{"formula": "S4 Si1 Tl4", "sg": "Cc", "xc": "HSEsol", "magnetic moment [Bohr magnetons per atom]": 0.00}
{"formula": "ordered BaIrSb0.5As0.5", "sg": "Pmc2_1", "xc": "DFT-r2SCAN", "magnetic moment [Bohr magnetons per atom]": 0.00}
{"formula": "nickel chromate (NiCrO4)", "sg": "Cmcm", "xc": "r²SCAN+U", "magnetic moment [Bohr magnetons per atom]": 0.00}
{"formula": "ordered Mg0.25Zn0.75S", "sg": "P-43m", "xc": "r²SCANh", "magnetic moment [Bohr magnetons per atom]": 0.00}
{"formula": "ordered K1.5Na0.5MoO4", "sg": "P-3m1", "xc": "DFT-r2SCAN", "magnetic moment [Bohr magnetons per atom]": 0.00}
{"formula": "LuMnAl", "sg": "P4122", "xc": "DFT-r2SCAN", "magnetic moment [Bohr magnetons per atom]": 0.00}
{"formula": "Be3 Ca1 Ge3 Sr2", "sg": "P-6m2", "xc": "DFT-r2SCAN", "magnetic moment [Bohr magnetons per atom]": 0.00}
{"formula": "CoTeO3", "sg": "Pnma", "xc": "r²SCAN+rVV10", "magnetic moment [Bohr magnetons per atom]": 0.00}